First-principles data

hybrid DFT (HSE06) gives Sr₂TaNO₃ (space group Cmcm, orthorhombic) (-3.6% biaxial strain in the (010) plane, other dimensions held) a theoretical Eg of 1.8 eV.
hybrid DFT (HSE06) gives Ag₂SnGeBr₆ (space group R3, rhombohedral) a theoretical Eg of 3.6 eV.
DFT (r2SCAN) predicts that Cs₂K₃LiF₆ (space group C2, monoclinic) has a lowest optical phonon frequency at Γ (imaginary shown as negative) of -124.5 cm-1, a one-third of the trace of the high-frequency dielectric tensor of 2.074 and a direction-averaged n(0) of 1.440.
WC predicts that BaLaPd₂ (space group P4/mmm, tetragonal) (remark: without LO-TO splitting) has a highest Γ-point phonon frequency of 136 cm-1.
AM05 predicts that CsBeSb (space group P6̄m2, hexagonal) (remark: doubtful) has a CBM effective mass of 0.37 m0.
DFT (PBEsol) gives NiIr₇ (space group Fm3̄m, cubic) a B0 of 362 GPa.
r²SCAN+D3(BJ)-ATM predicts that baddeleyite-type NbNO (space group P2₁/c, monoclinic) (remark: doubtful: it includes the strain energy of another functional's geometry) has an E_f of -2.0 eV atom⁻¹.
DFT (r2SCAN) predicts that Zr₂Mo (space group C2/m, monoclinic) (on the lattice of Ti2Mo) has an electron-phonon coupling strength λ of 1.375 and an electron mean free path at 300 K of 2.410 nm.
DFT (r2SCAN) gives K3RbBeAs2 (space group R3m) (on the lattice of K3RbBeP2) a static dielectric constant ε0 of 7.
hybrid DFT (HSE06) predicts that Hf₂Zr₂O (space group P3̄m1, trigonal) has an atomic volume of 19 A^3/atom.
SCAN+rVV10 gives GaAl₃P₂Sb₂ (space group P4̄m2, tetragonal) an E_f of -0.4 eV atom⁻¹.
DFT (r2SCAN) gives C49 zirconium disilicide (+3% uniaxial strain along [100], other dimensions held) a theoretical Eg of 0.0 eV. When unstrained ZrSi2 (Cmcm) is measured, the band gap is 0 eV (metallic, no gap).